Simulation summary

[r²SCAN] Mn2CuSrSe4 (No. 63): elastic constant (C11) = 109 GPa, elastic constant (C12) = 45.0 GPa, elastic constant (C13) = 47.4 GPa, elastic constant (C22) = 84.3 GPa, elastic constant (C23) = 48.2 GPa, elastic constant (C33) = 68.3 GPa
[r2SCAN+rVV10] Li2PbGeBr6 (R3): electrons per atom (filled shells, Pb 6s) = 2.0, band centre from the valence band top (filled shells, Pb 6s) = -6.75 eV, electrons per atom (filled shells, Pb 6p) = 1.4, electrons per atom (filled shells, Ge 4s) = 1.9, band centre from the valence band top (filled shells, Ge 4s) = -6.01 eV, electrons per atom (filled shells, Ge 4p) = 1.6
[r²SCAN] Rb2CuCr4O14·2H2O (No. 2): nearest neighbours (O–H) = 0.98 Å, nearest neighbours (Cr–O) = 1.59 Å, nearest neighbours (Cu–O) = 1.93 Å, nearest neighbours (Rb–O) = 2.85 Å
[r²SCAN] IrK3O4 (No. 139): energy above hull = 0.0 meV/atom, cohesive energy = 4.02 eV/atom, density = 4.42 g/cm³, formation energy with spin-orbit coupling = -1.393 eV/atom, cohesive energy with spin-orbit coupling = 3.93 eV/atom
[r²SCAN] Sc2Fe9Al8 (R-3m): elastic constant (C11) = 289 GPa, elastic constant (C12) = 75.9 GPa, elastic constant (C13) = 26.0 GPa, elastic constant (C33) = 276 GPa, elastic constant (C44) = 63.6 GPa, elastic constant (C14) = -0.3 GPa
[r²SCAN] LaMgAuGa (F-43m): permittivity at 633 nm (ε1) = -12, permittivity at 633 nm (ε2) = 15
[r²SCAN] AlGaZn3 (No. 186): energy of formation = 0.06 eV/atom
[r2SCAN+rVV10] C13H18N2O7 (No. 1): electron density of states mass = 22 m_e, effective density of conduction states at 300 K = 2.6e+21 per cm³, distance to the next conduction band = 0.95 eV, hole mass = 13 m_e, hole density of states mass = 12 m_e, effective density of valence states at 300 K = 1e+21 per cm³